Simulation summary

* ordered MgZr0.5Ti0.5O3 (C2/m): DFT-HSE06 mean Mg-site bond distance (CN = 12) 2.686 angstrom